Simulation summary

| Compound | Symmetry | Functional | Remark | Result |
|---|---|---|---|---|
| arsenic(II) sulfide | C2/m | r2SCAN+rVV10 | - | m*_DOS (electrons) 0.74 m_0; conduction band effective density of states Nc at 300 K 1.6e+19 per cm³; ΔE to next CB 0.75 eV; effective hole mass 0.60 m_0; DOS effective mass m*_DOS (holes) 1.0 m_0; effective valence band density of states (300 K) 2.5e+19 per cm³ |
| Mg6PtSn2 | Immm | r2SCAN | - | ρ × λ (worst axis) 21.5 ×10⁻¹⁶ Ω m² |
| CeHBr | R-3m | r2SCAN+rVV10 | - | Ce 5d projected DOS at the Fermi level (states/eV per Ce atom) 0.11; Ce 4f projected DOS at the Fermi level (states/eV per Ce atom) 0.76; H 1s projected DOS at the Fermi level (states/eV per H atom) 0.001; Br 4p projected DOS at the Fermi level (states/eV per Br atom) 0.006 |
| CaNiSi | P2_1/c | r2SCAN | - | enthalpy of formation -0.6 eV per atom |
| VMnRuIr | F-43m | r2SCAN | - | bulk modulus B0 246 GPa |
| Cs3VS4 | Pnma | r2SCAN+rVV10 | - | hole effective mass along a 9.2 m_0; b-axis hole effective mass 10 m_0; mh* (∥ c) 45 m_0 |
| Fe5Ni6Zn | Immm | r2SCAN | - | shortest Fe–Ni bond length 2.45 Å; shortest Ni–Zn bond length 2.47 Å; distance between nearest iron atoms 2.51 Å |
| AgAuF | P3m1 | r2SCAN | - | reflectance at 450 nm 31 %; reflectance at 550 nm 33 %; reflectance at 633 nm 33 %; reflectance at 650 nm 32 % |
| HfPd6In5 | Cmmm | r2SCAN | - | N(EF) with SOC 0.32 per eV per atom |
| W3Mn | Pm-3n | r2SCAN | - | 5d orbital population per W atom (occupied states) 5.0; barycentre of the filled part of the W 5d band referenced to the Fermi energy -2.84 eV; 3d orbital population per Mn atom (occupied states) 5.7; barycentre of the filled part of the Mn 3d band referenced to the Fermi energy -2.45 eV |
| NiRhPdGa | F-43m | r2SCAN | - | reflectance at 450 nm 55 %; reflectance at 550 nm 60 %; reflectance at 633 nm 56 %; reflectance at 650 nm 56 % |
| C7H5Br2NS | P2_1/c | r2SCAN+rVV10 | - | mean atomic volume 14 Å³ per atom |
| ScZr2Co3 | P-3m1 | r2SCAN | - | 3d orbital population per Sc atom (occupied states) 1.9; barycentre of the filled part of the Sc 3d band referenced to the Fermi energy -2.02 eV; 4d orbital population per Zr atom (occupied states) 3.2; barycentre of the filled part of the Zr 4d band referenced to the Fermi energy -2.34 eV; 3d orbital population per Co atom (occupied states) 7.8; barycentre of the filled part of the Co 3d band referenced to the Fermi energy -2.22 eV |
| LaMg5Ni | Cmcm | r2SCAN | metallic, and in good metals electrons carry most of the heat | ratio of bulk to shear moduli (K/G) 1.74; P-wave velocity VP 4.93 km s⁻¹; speed of sound (transverse waves) 2.82 km s⁻¹; Debye-averaged speed of sound 3.13 km s⁻¹; characteristic Debye temperature Θ 331 K; glass limit of κ_lat 0.74 W/m·K |
| MgRuIrSb | F-43m | r2SCAN | - | 4d orbital population per Ru atom (occupied states) 7.8; barycentre of the filled part of the Ru 4d band referenced to the Fermi energy -2.80 eV; 5d orbital population per Ir atom (occupied states) 8.4; barycentre of the filled part of the Ir 5d band referenced to the Fermi energy -3.65 eV; 5s orbital population per Sb atom (occupied states) 1.5; barycentre of the filled part of the Sb 5s band referenced to the Fermi energy -11.63 eV |
| ZnCoON | P4/nmm | r2SCAN | - | ratio of bulk to shear moduli (K/G) 3.52; P-wave velocity VP 6.31 km s⁻¹; speed of sound (transverse waves) 2.86 km s⁻¹; Debye-averaged speed of sound 3.23 km s⁻¹; characteristic Debye temperature Θ 422 K; glass limit of κ_lat 1.3 W/m·K |